Calculated properties

At the r²SCAN level, Hf3GeC (Cmcm) shows a shear modulus of 103 GPa and a Young modulus of 257 GPa.

At the r²SCAN+rVV10 level, Sc5SbTe4 (R-3m) shows a shear modulus of 40 GPa and a Young modulus of 101 GPa.

According to r²SCAN+rVV10, Ni₂RhS₄ (Imma, #74) has a shear modulus of 49 GPa and a Young modulus of 129 GPa.

According to r²SCAN+U, Li6Fe2O7 (P-1) has a shear modulus of 63 GPa and a Young modulus of 153 GPa.

According to GGA-PBEsol, ScTiN₂ (R3̄m, #166) has a shear modulus of 193 GPa and a Young modulus of 463 GPa.

According to r²SCAN+rVV10, titanium aluminium carbide 312 (P6₃/mmc, #194) has a shear modulus of 141 GPa and a Young modulus of 332 GPa. Experiment gives it a shear modulus of 124 GPa and a Young's modulus of 297 GPa.

According to r²SCAN+rVV10, CsSm₂CuS₄ (Cmcm, #63) has a shear modulus of 33 GPa and a Young modulus of 83 GPa.

According to r²SCAN, Ca₃Rh₂Bi₃ (Cmcm, #63) has a shear modulus of 29 GPa and a Young modulus of 75 GPa.

At the r²SCAN+rVV10 level, BaGa2GeS6 (P1) shows a shear modulus of 20 GPa and a Young modulus of 52 GPa.

At the r²SCAN level, NaMg₄Sn₂ (P4₂/mnm, #136) shows a shear modulus of 19 GPa and a Young modulus of 49 GPa.

At the r²SCAN+rVV10 level, HoCu2In (Fm-3m) shows a shear modulus of 49 GPa and a Young modulus of 128 GPa.

At the r²SCAN level, Sr₃MgO (Pm3̄m, #221) shows a shear modulus of 19 GPa and a Young modulus of 48 GPa.